Simulation summary

compound  space group  functional  softest optical mode frequency at q = 0 (negative if unstable) [cm^-1]
SnCd₂Pb₂Se₅  R3̄m, No. 166  PET-OMAD-S (machine-learned potential)  34.98
MoVNb₂  F4̄3m, No. 216  PET-OMat-S (machine-learned potential)  177.0
BiLuO₄  P2₁/c, No. 14  PBEsol  55.23
Sc3Au2Ga4  C2/m  PET-MAD-S 1.6 (machine-learned potential)  51.79
Ru₂TaTi₃  P4/mmm, No. 123  PBEsol  96.13
Pb3SnSe2Te2  Cm  PET-OMat-S (machine-learned potential)  16.81
Al₃IrHf₂  P6₃/mmc, No. 194  PET-OMat-S (machine-learned potential)  63.63
MoNbGe₄  C2/m, No. 12  PET-MAD-S 1.6 (machine-learned potential)  131.2
CuTaGe  Pnma, No. 62  PET-OMAD-S (machine-learned potential)  59.61
Sc₂BaS₃  P3̄m1, No. 164  SevenNet-0 (machine-learned potential)  78.55
ordered TaW₀.₂Mo₀.₈  P4/mmm, No. 123  PBEsol  44.10
Pb₇S₃Se₄  C2/m, No. 12  PET-OMAD-S (machine-learned potential)  29.96
CaScHf2N4  Imma  PBEsol  120.2
PtPS  P2₁3, No. 198  PET-OMat-S (machine-learned potential)  83.42
SnAgNi₂  Ama2, No. 40  PBEsol  45.96
clinopyroxene FeCaGe₂O₆  -  PBEsol  86.39